Simulation summary

At the SevenNet-0 (machine-learned potential) level, La2TaSbO8 (Cm) shows a B0 of 122 GPa.

According to PBE+D3, the (010) facet of GeSe2 (Fdd2) (15.5 Å thick film) has an E_vac − E_VBM of 5.8 eV.

At the WC level, the point defect V(Cl)^{0} in ordered KBr0.5Cl0.5 (P4/mmm) (supercell size: 32 atoms) shows a M_tot per cell of 1 Bohr magnetons and a highest spin moment of any atom of 0.132 Bohr magnetons.

According to vdW-DF2, the (010) facet of TiGeO4 (Cmmm) (9.8 Å thick film) has an E_vac − E_VBM of 7.7 eV.

At the GGA-PBE level, AlIn3P2As2 (Fmm2) shows a density ρ of 4.599 g/cc, an average nearest-neighbor distance of 2.496 angstrom, an a-axis length of 8.401 angstrom, a unit-cell parameter b of 8.431 angstrom, a cell parameter along the c axis of 11.89 angstrom and an average nearest-neighbor distance around In (CN = 4) of 2.624 angstrom.

According to PBE0@PBE, the (110) surface of LiZnP (F-43m) (10.2 Å film) has a calculated minimum direct band gap of 2.791 eV.

According to SevenNet-0 (machine-learned potential), indium copper oxide (InCu3O2) (R-3m) (remark: doubtful: it relaxed to a cell whose proportions differ from the given one's by over 8%; without LO-TO splitting) has a maximum zone-center phonon frequency (no LO-TO splitting) of 572 cm-1.

At the GGA-PBEsol level, the (001) facet of KSbS2 (C2/c) (11.7 Å thick film) shows a γ_surf of 0.2 J m⁻².

At the GFN1-xTB (tight binding) level, ordered Ge0.2Si0.8 (C2/m) shows a calculated widest band gap in the vicinity of the Fermi level of 0.480 eV and a calculated energy separation between the highest filled and lowest empty states of 0.480 eV. When Ge0.2Si0.8 (alloy, amorphous) is measured, the optical gap is 1.62 eV (film, hydrogenated (a-Si1-xGex:H), glow discharge).

According to GGA-PBE, Hf3P2SeS2 (Amm2) has a V/N of 20 A^3/atom.

According to HSE06, the (001) facet of anatase HfO2 (13.2 Å thick film) has an electron affinity (EA) of 1.9 eV. Experimentally, HfO2 (phase not stated) has an electron affinity of 2.5 eV.

At the LDA level, a 2D slab of BiTeCl (P6_3mc) (N = 2 layers) (remark: doubtful) shows an electron affinity (EA) of 6.1 eV.

At the r²SCAN level, the point defect Pb(Sn) (site 1 of 2) in Ni-Cu-Sn compound Ni2CuSn (Amm2) (site fraction 1/8) shows a D(E) averaged from about 0.4 eV below to about 0.4 eV above EF of 0.591 states/eV per atom.

According to GLLB-SC, a 2D slab of ordered W0.5Mo0.5S0.5Se1.5 (Cm) (1 monolayer) has an electron effective mass of 0.42 m_0.

According to WC, ordered Ge0.5Sn1.5SiN4 (Pm) has a calculated band gap of 1.3 eV.

According to SevenNet-0 (machine-learned potential), the (110) facet of Ni-Zn-Ga compound Ni2ZnGa (P4/mmm) (4.0 Å thick film) has a γ_surf of 1.3 J m⁻².